Calculations on Mo$_{2}$NbW$_{6}$Ta$_{3}$ [Immm] with r²SCAN yield a Nb–neighbour distance averaged over the 8 closest atoms of 2.772 Å.

With r²SCAN, we obtain for W2NbMo [P-1] a Nb–neighbour distance averaged over the 8 closest atoms of 2.771 Å.